| Crystal | Symmetry | System | measured | Theory | Remark | Result |
|---|---|---|---|---|---|---|
| Zn2PCl | P3m1 | - | - | PET-OMAD-S+D3(BJ) (machine-learned potential) | without LO-TO splitting | highest phonon wavenumber at q = 0 (without LO–TO splitting) 381 cm-1 |
| La3Pd3As4 | I-43d | - | - | r2SCAN | - | mass per unit volume 7.680 g/cm3; mean NN distance 2.760 Å; unit cell dimension a 9.639 Å; mean distance d_avg of the 8 nearest atoms from the Pd site 2.815 Å |
| K4TiSe4 | P-43m | - | - | PBEsol | - | direction-averaged hole mass mh (harmonic mean) 2.985 m_0; Hill-averaged shear modulus GH 9.11 GPa; Hill Young's modulus EH 23.33 GPa; elastic stiffness coefficient c11 35.82 GPa; elastic stiffness coefficient c12 8.74 GPa |
| TaS2 | P-3m1 | on the lattice of HfS2 | - | LDA | - | calculated bandgap 0.00 eV |
| RhAuSn2 | P-3m1 | - | - | PBE | - | volume 21.3 Å3/atom |
| Ga2AlN3 | Imm2 | +2% uniaxial strain along [010] | - | PBEsol | - | direction-averaged hole mass mh (harmonic mean) 0.546 m_0; strain energy Es 3.807 meV/atom; uniaxial tensile stress (negative in compression) 5.467 GPa |
| ordered Hf0.25Zr0.25Ti0.5O2 | C222 | +0.75% biaxial strain in the (001) plane | - | PBEsol+U | - | volume 12.9 Å3/atom |
| NiAl | P4/mmm | on the lattice of TiAl | unstrained NiAl (Pm-3m): bulk modulus 166 GPa | EAM (force field) | - | compression modulus 45 GPa |